[RPBE on r2SCAN geometries] NiSi (nickel monosilicide) [Pnma, #62], W impurity, Δμ_i ≤ 0 and vacancy E_f ≥ 0 as the only bounds on the rich limits, no limits from other compounds (remark: not checked against measurements): equilibrium activation energy for diffusion by the interstitial mechanism, relative to its most stable site (Ni-rich limit) = 3.48 eV, equilibrium activation energy for diffusion by the interstitial mechanism, relative to its most stable site (Si-rich limit) = 4.41 eV
[r2SCAN+rVV10] a (001) superlattice of perovskite SrTiO3 and SrHfO3, 1 and 1 cation planes in turn, stress-free, space group Pc (remark: not checked against measurements; its symmetry isn't settled): average bond length d_av of Sr = 2.727 Å, shortest Sr–ligand distance = 2.522 Å, ECN of Sr = 10.0, max. Sr displacement from ideal site = 0.14 Å, average bond length d_av of Ti = 1.949 Å, shortest Ti–ligand distance = 1.883 Å
[ωB97M-V//r2SCAN+rVV10] amorphous Si3N4 with 4.3 NH2 and 4.3 NH per nm², carrying the product of Ru(dmbd)(CO)3 → Ru(dmbd)(CO)2* + CO, reaction Ru(dmbd)(CO)2* + H2 → Ru(dmbd)(CO)2(H2) (which leaves the surface), slab cell with a surface area of 1.16 nm² (remark: not checked against measurements; its edge-sharing tetrahedra may be unusually reactive; one patch of a glass that a learned potential made; the slab has a lower form): activation barrier from the adsorbed state = 1.08 eV, TS energy relative to separated reactants = 0.98 eV, reaction energy with the products still adsorbed, referenced to the separated reactants = 0.24 eV, overall reaction energy, separated reactants to separated products = 0.95 eV, E_des of the gaseous product = 0.71 eV
[ωB97X-D3(BJ)] gaseous BCl(NMe2)2⁺, doublet, cation of: chlorobis(dimethylamino)borane: Hirshfeld partial charge on boron = 0.21 e, Hirshfeld partial charge on chlorine = -0.01 e, minimum Hirshfeld charge of any NMe2 ligand = 0.19 e, highest charge on one dimethylamino ligand from Hirshfeld population analysis = 0.60 e, net Hirshfeld spin population at the B site = 0.02, net Hirshfeld spin population at the Cl site = 0.05
[rev-vdW-DF2 on r2SCAN+rVV10 geometries] single Pd atom on free-standing graphene with a V_C monovacancy, 4% biaxial tensile strain (remark: the same calculation in r2SCAN+rVV10 missed its lab check): E_b at the lowest-energy site, relative to the free atom (positive = bound) = 6.38 eV, energy at the global minimum site vs. adatom on the pristine sheet = -4.83 eV
[PBEsol (partly with r2SCAN force constants) + T-matrix and Boltzmann transport] periclase (magnesium monoxide), substitutional cerium impurity at the magnesium site, defect charge +2, carrier-phonon scattering not included (remark: the same calculation in r2SCAN missed its lab check on dopants that give free carriers; the defect's scattering is probably a little low): defect concentration giving Δκ_L/κ_L,0 = −10% at 300 K = 1.4e+19 cm⁻³, defect concentration giving Δκ_L/κ_L,0 = −50% at 300 K = 2.1e+20 cm⁻³
[r2SCAN+rVV10] otherwise H-covered GaN(0001), reaction OH* + H* → O* + H2(g) (elimination from an adsorbed fragment; the group's H leaves with the other site's H) at two neighbouring top atoms (Ga-OH and Ga-H), H on three top atoms in four, 1.05 nm² cell (remark: the surface rearranged as it relaxed): QTAIM (Bader) charge of the reacting Ga atom at the transition state = 1.68 e, QTAIM (Bader) charge of the reacting O atom at the transition state = -1.25 e
[RPBE//rev-vdW-DF2] SiH3CH3 adspecies on the Si termination of NiSi2(111) (remark: the same calculation in rev-vdW-DF2 missed its lab check): adsorption energy ΔE_ads (exothermic negative) = 0.14 eV, formation energy relative to CH4(g), SiH4(g) and H2(g) = 0.46 eV
[r2SCAN+rVV10] one W atom on a free-standing octahedral (1T) HfSe2 monolayer missing one Se atom from the upper face and a nearest Se atom from the lower face, adatom at its binding site: Bader effective charge of W, positive for electron loss = -0.24 e, local magnetic moment on the W atom from Hirshfeld partitioning = 0.00 μ_B, total magnetisation = 0 μ_B, r_min(W–Hf) = 2.58 Å, r_min(W–Se) = 2.63 Å
[transition-state theory on rev-vdW-DF2//r2SCAN+rVV10] clean Ru(0001) surface, methoxo(methyl)bis(methylcyclopentadienyl)hafnium adsorbed on a full inhibitor layer of butanal (bound by butanal → C4H7O* + ½ H2; 3.8 per nm²), less one molecule per cell,, slab cell with a surface area of 1.57 nm² (remark: not checked against measurements; with estimated vibrations): activation energy of non-dissociative desorption at 250 °C (Arrhenius) = 0.80 eV, lg(k_des/s⁻¹), molecular desorption, T = 150 °C = 9.1, lg(k_des/s⁻¹), molecular desorption, T = 250 °C = 11.0, lg(k_des/s⁻¹), molecular desorption, T = 350 °C = 12.2
[r2SCAN+rVV10] clean Mo(110) surface, tricarbonyl(cycloheptatriene)molybdenum adsorbed on a full inhibitor layer of acetylacetone (enol) (bound by Hacac → C5H7O2* + ½ H2; 3.3 per nm²), slab cell with a surface area of 1.54 nm² (remark: not checked against measurements): molecular adsorption energy, E(surface + molecule) − E(surface) − E(molecule) = -0.68 eV
[r2SCAN with a full core hole] amorphous In-Ga oxide (In:Ga = 3:1), O atom (of a hydroxyl; neighbours In at 2.18 Å (which has 6 O), In at 2.21 Å (5 O), In at 2.24 Å (6 O); H at 0.988 Å; 0.99 Å from the defect) at interstitial H (charge +1; as a hydroxyl; nearest metals In at 2.5 Å, In at 2.6 Å, In at 2.8 Å, In at 2.9 Å and In at 2.9 Å), 1 eV broadening, energy scale calibrated to ZnO's measured peak (remark: such values missed their lab check; a learned potential made the glass): O K-edge XANES onset energy at σ = 0.25 Mb = 533.51 eV, O K-edge XAS centroid (528–548 eV) = 539.39 eV, photon energy of the 1st of 2 absorption maxima at the oxygen K edge = 535.5 eV, position of the 2nd of 2 oxygen K-edge absorption peaks = 539.6 eV